tetragonal CrFe<sub>4</sub>Rh<sub>5</sub> (No. 123)
functional: DFT (r2SCAN)
stiffness coefficient c<sub>11</sub>: 295 GPa
stiffness coefficient c<sub>12</sub>: 160 GPa
stiffness coefficient c<sub>13</sub>: 163 GPa
stiffness coefficient c<sub>33</sub>: 306 GPa
stiffness coefficient c<sub>44</sub>: 122 GPa
stiffness coefficient c<sub>66</sub>: 114 GPa

Mg2RhAu3 (Pm)
functional: DFT (r2SCAN)
stiffness coefficient c<sub>44</sub>: 35.3 GPa
stiffness coefficient c<sub>55</sub>: 29.7 GPa
stiffness coefficient c<sub>66</sub>: 23.1 GPa
stiffness coefficient c<sub>15</sub>: -2.4 GPa
stiffness coefficient c<sub>25</sub>: 0.5 GPa
stiffness coefficient c<sub>35</sub>: -2.0 GPa

orthorhombic CeNiSn (No. 62)
functional: DFT (r2SCAN)
stiffness coefficient c<sub>44</sub>: 36.8 GPa
stiffness coefficient c<sub>55</sub>: 33.9 GPa
stiffness coefficient c<sub>66</sub>: 46.7 GPa

triclinic Cs<sub>3</sub>MnO<sub>3</sub> (No. 2)
functional: r²SCAN+U
stiffness coefficient c<sub>11</sub>: 58.0 GPa
stiffness coefficient c<sub>12</sub>: 21.5 GPa
stiffness coefficient c<sub>13</sub>: 23.6 GPa
stiffness coefficient c<sub>22</sub>: 46.1 GPa
stiffness coefficient c<sub>23</sub>: 24.2 GPa
stiffness coefficient c<sub>33</sub>: 48.4 GPa

cubic HfZrIrPd (No. 216)
functional: DFT (r2SCAN)
stiffness coefficient c<sub>11</sub>: 195 GPa
stiffness coefficient c<sub>12</sub>: 177 GPa
stiffness coefficient c<sub>44</sub>: 51.4 GPa

orthorhombic Ca<sub>2</sub>Pd<sub>2</sub>Ga (No. 71)
functional: DFT (r2SCAN)
stiffness coefficient c<sub>44</sub>: 19.9 GPa
stiffness coefficient c<sub>55</sub>: 22.4 GPa
stiffness coefficient c<sub>66</sub>: 40.0 GPa

Sc3Mg2Ga4 (C2/m)
functional: DFT (r2SCAN)
stiffness coefficient c<sub>46</sub>: 3.2 GPa

Ba8AgO2 (C2/c)
functional: r²SCAN+rVV10
stiffness coefficient c<sub>44</sub>: 4.5 GPa
stiffness coefficient c<sub>55</sub>: 5.1 GPa
stiffness coefficient c<sub>66</sub>: 4.7 GPa
stiffness coefficient c<sub>15</sub>: 0.3 GPa
stiffness coefficient c<sub>25</sub>: -0.3 GPa
stiffness coefficient c<sub>35</sub>: 2.1 GPa

monoclinic C<sub>16</sub>H<sub>16</sub>Cl<sub>2</sub>O<sub>2</sub>Sn (No. 9)
functional: r²SCAN+rVV10
stiffness coefficient c<sub>46</sub>: 0.0 GPa

tetragonal Pd<sub>4</sub>Cu<sub>3</sub>Ge (No. 139)
functional: DFT (r2SCAN)
remark: elastically unstable
stiffness coefficient c<sub>11</sub>: 283 GPa
stiffness coefficient c<sub>12</sub>: 85.3 GPa
stiffness coefficient c<sub>13</sub>: 152 GPa
stiffness coefficient c<sub>33</sub>: 229 GPa
stiffness coefficient c<sub>44</sub>: 78.9 GPa
stiffness coefficient c<sub>66</sub>: -5.6 GPa

tetragonal RhPt<sub>9</sub>Sn<sub>2</sub> (No. 123)
functional: DFT (r2SCAN)
stiffness coefficient c<sub>11</sub>: 293 GPa
stiffness coefficient c<sub>12</sub>: 201 GPa
stiffness coefficient c<sub>13</sub>: 197 GPa
stiffness coefficient c<sub>33</sub>: 284 GPa
stiffness coefficient c<sub>44</sub>: 68.1 GPa
stiffness coefficient c<sub>66</sub>: 80.0 GPa

MgVP2O7 (C2)
functional: r²SCAN+U
stiffness coefficient c<sub>46</sub>: 13.3 GPa